First-principles data

Compound  Symmetry  Case  Theory  Remark  ρ(300 K) [μΩ-cm]  experiment
GaPdLaN  P4/nmm  -  DFT (PBEsol)  -  27  -
MnP-type NiSi  -  +2.25% [010] uniaxial strain  r2SCAN meta-GGA  -  9  unstrained NiSi (Pnma): resistivity 20.2 μΩ cm (293 K)
CuTaMg<sub>2</sub>  I4/mmm  -  r2SCAN meta-GGA  -  36  -
V4As2CN  P-3m1  -  r2SCAN meta-GGA  -  62  -
Ir<sub>3</sub>W<sub>2</sub>Nb  P4/mmm  -  DFT (PBEsol)  -  10  -
ZrGe  Fm-3m  -  r2SCAN meta-GGA  -  28  ZrGe (Pnma): resistivity 61.8 μΩ cm (298 K)
ZnNiAgSr  R3m  -  DFT (PBEsol)  doubtful  20  -
Nb4GeC2Sb  P-6m2  -  DFT (PBEsol)  -  25  -
InAg<sub>2</sub>Ca  Fm-3m  in the YAg<sub>2</sub>In lattice  r2SCAN meta-GGA  doubtful  17  -
AgPt<sub>4</sub>MgSb  P4/mmm  -  r2SCAN meta-GGA  -  8  -
delta-AuSn  P63/mmc  -  r2SCAN meta-GGA  -  12  resistivity 8 μΩ cm (298 K)
TaW  Fd-3m  -  r2SCAN meta-GGA  doubtful: two programs disagree under PBEsol  7  -
Ag<sub>3</sub>Pd  Pm-3m  -  DFT (PBEsol)  -  2  -
Pd<sub>5</sub>ZrAs  P4/mmm  -  r2SCAN meta-GGA  -  31  -
PdMg<sub>2</sub>  I4/mmm  in the Ti<sub>2</sub>Pd lattice  DFT (PBEsol)  -  4  -
In<sub>5</sub>Ba  P6/mmm  -  r2SCAN meta-GGA  -  43  -
RuHf<sub>2</sub>  I4/mmm  in the Ti<sub>2</sub>Ru lattice  r2SCAN meta-GGA  -  11  -
InAl<sub>2</sub>Rh<sub>3</sub>  P4/mmm  -  DFT (PBEsol)  -  6  -
Ga<sub>2</sub>NP  P3m1  +1.2% biaxial strain parallel to (10-10)  r2SCAN meta-GGA  doubtful  49  -
Al<sub>4</sub>Pd<sub>2</sub>Cu  Cmmm  -  r2SCAN meta-GGA  -  10  -
CuRhIr<sub>2</sub>  I-4m2  in the Ir<sub>2</sub>RhPt lattice  r2SCAN meta-GGA  -  16  -
PdIr<sub>2</sub>Zr  P4/mmm  in the ZrIr<sub>2</sub>Ni lattice  DFT (PBEsol)  -  8  -
Ga<sub>3</sub>ZnBa  I-4m2  -  r2SCAN meta-GGA  -  25  -
InAu<sub>2</sub>Ba<sub>2</sub>  Immm  -  r2SCAN meta-GGA  -  52  -
ZnPt<sub>2</sub>LaSi<sub>2</sub>  P-3m1  -  DFT (PBEsol)  -  51  -
CuRhRuNb  Pmmm  in the NbRuNiCu lattice  DFT (PBEsol)  -  22  -
Ga<sub>2</sub>Mg<sub>2</sub>BaLi<sub>2</sub>  R-3m  in the Li<sub>2</sub>BaMg<sub>2</sub>Si<sub>2</sub> lattice  r2SCAN meta-GGA  -  42  -
NiCuV<sub>6</sub>  Pm-3  -  r2SCAN meta-GGA  doubtful  153  -
L11 AgPd  -  -  DFT (PBEsol)  -  3  -
Sc<sub>4</sub>NS<sub>3</sub>  Cmmm  in the Sc<sub>4</sub>BS<sub>3</sub> lattice  r2SCAN meta-GGA  -  54  -
Ag<sub>3</sub>PdTi<sub>4</sub>  P4/mmm  -  DFT (PBEsol)  -  30  -
PdPtMg<sub>2</sub>  Cmmm  -  DFT (PBEsol)  -  3  -